We ran r2SCAN+U on Ba2Cu7(AsO4)6 in P-1 and found that its width of the fully spin-polarized energy window below the VBM is 0.08 eV and its conduction band edge splitting ΔEc between spin channels is 0.01 eV.
We ran r2SCAN+U on NiMn15O32 in R-3m and found that its width of the fully spin-polarized energy window below the VBM is 0.24 eV and its conduction band edge splitting ΔEc between spin channels is 0.19 eV.